First-principles data

S for Si in the film (site 9, with 6 Ti and 2 Ge as neighbours) at a contact of amorphous Ti0.50(Si,Ge)0.50 on Si0.5Ge0.5, wide sample 4 was studied in a tunnelling model on r2SCAN (VASP, relaxed), where its log10(ρc [Ω·cm²]) equals -9.00.